Calculated properties

LAK with a full core hole on r2SCAN geometries gives an O atom (of a hydroxyl; neighbours Ga at 1.88 Å (which has 4 O), Zn at 1.93 Å (4 O); H at 1.005 Å; 1.0 Å from the defect) at interstitial H (charge +1; as a hydroxyl; nearest metals Ga at 2.5 Å, Zn at 2.5 Å, Zn at 2.9 Å, In at 3.1 Å and In at 3.4 Å) in amorphous InGaZnO4 with a low mass density of 5.24 g cm⁻³ (broadened by 1 eV, energy scale aligned to the experimental peak of ZnO) (remark: not checked against measurements; a learned potential made the glass) a peak cross-section of the O K-edge absorption (1st of 2 peaks) of 1.19 Mb and a peak cross-section of the O K-edge absorption (2nd of 2 peaks) of 1.20 Mb.